DFT results

Calculations on tungsten substituting for scandium (12-fold site) in tetragonal Sc4PdIn3 (#123) (25% W) with DFT (r2SCAN) yield a lattice parameter along the a axis of 3.074 Å, a lattice parameter c of 16.82 Å, a ⟨d⟩ from the doped site to its 12 NNs of 3.007 Å and a lattice volume change on a per-atom basis of -6.634 %.
With hybrid DFT (HSE06), we obtain for trigonal SrMg2As2 (#164) a lattice parameter along the a axis of 4.416 Å, a lattice parameter c of 7.414 Å, a mass density of 3.793 g/cm³, an average distance from each atom to its closest neighbor of 2.782 Å and a shortest interatomic distance d_min of 2.676 Å.
With DFT (r2SCAN), we obtain for silicon substituting for carbon in tetragonal TiNb4C4 (#87) (1 in 16) a lattice parameter along the a axis of 7.087 Å, a lattice parameter c of 4.524 Å, a ⟨d⟩ from the doped site to its 6 NNs of 2.394 Å and a lattice volume change on a per-atom basis of 2.838 %.
With DFT (r2SCAN), we obtain for orthorhombic CdHg2Se2Te (#36) a lattice parameter along the a axis of 13.34 Å, a b-axis length of 7.710 Å, a lattice parameter c of 7.302 Å, a mass density of 7.068 g/cm³, an average distance from each atom to its closest neighbor of 2.693 Å and a shortest interatomic distance d_min of 2.653 Å.
With DFT (r2SCAN), we obtain for Hf15Te10Br2 (Cm) (close pair) a lattice parameter along the a axis of 15.14 Å, a b-axis length of 11.18 Å, a lattice parameter c of 10.67 Å and a minimum Br–Br separation of 3.657 Å.
Calculations on sulfur substituting for tellurium (site 1 of 2) in rhombohedral Y8GeAs3Te4 (#166) (1 in 8) with DFT (r2SCAN) yield a lattice parameter along the a axis of 8.392 Å, a lattice parameter c of 20.98 Å, a ⟨d⟩ from the doped site to its 6 NNs of 2.997 Å and a lattice volume change on a per-atom basis of -1.783 %.
Calculations on carbon substituting for gallium in zinc-blende GaSb (1 in 16) with DFT (r2SCAN) yield a lattice parameter along the a axis of 6.080 Å, a ⟨d⟩ from the doped site to its 4 NNs of 2.330 Å and a lattice volume change on a per-atom basis of -2.525 %.
With r2SCAN+rVV10, we obtain for indium substituting for titanium (site 2 of 2) in hexagonal ZnPbTi4N2 (#187) (1 in 16) a lattice parameter along the a axis of 3.094 Å, a lattice parameter c of 13.76 Å, a ⟨d⟩ from the doped site to its 3 NNs of 2.378 Å and a lattice volume change on a per-atom basis of 2.609 %.
With DFT (r2SCAN), we obtain for Se substituting for I in Ba4N2HI (R-3m) (1 in 4) a lattice parameter along the a axis of 4.146 Å, a lattice parameter c of 44.38 Å, a ⟨d⟩ from the doped site to its 6 NNs of 3.414 Å and a lattice volume change on a per-atom basis of -1.357 %.
With DFT (r2SCAN), we obtain for cubic MgIrRhAl (#216) a lattice parameter along the a axis of 6.051 Å, a mass density of 10.39 g/cm³, an average distance from each atom to its closest neighbor of 2.620 Å and a shortest interatomic distance d_min of 2.620 Å.
With DFT (PBEsol), we obtain for cadmium substituting for lead (site 2 of 7) in monoclinic Pb7Se3Te4 (#8) (1 in 21) a lattice parameter along the a axis of 7.681 Å, a b-axis length of 4.441 Å, a lattice parameter c of 25.47 Å, a ⟨d⟩ from the doped site to its 6 NNs of 2.973 Å and a lattice volume change on a per-atom basis of -0.963 %.
With DFT (r2SCAN), we obtain for Fe substituting for Cu in stannite Cu2ZnGeSe4 (I-42m) (1 in 8) a lattice parameter along the a axis of 5.598 Å, a lattice parameter c of 11.22 Å, a ⟨d⟩ from the doped site to its 4 NNs of 2.423 Å and a lattice volume change on a per-atom basis of 0.962 %.